DFT results

Formula; System; Method; Remark; Relaxation contribution to the O 1s chemical shift with respect to the substrate peak [eV]
hydroxylated w-ZnO(0001) with a bridging OH coverage of 5.6 nm⁻²; "surface O atom (bonded to 2 H and Zn; donating 2 H bonds to O; 0.6 Å above the adsorbate-free surface's top heavy atom) beside reacted Si2Cl6 (split into Cl5Si2 (on O) and Cl (on Zn)), coverage 0.92 per nm²"; r²SCAN ΔSCF on r²SCAN+rVV10 geometries; "its lab check passed, but had no case like this; the slab has an unscreened polarization field; other products may be lower"; 1.76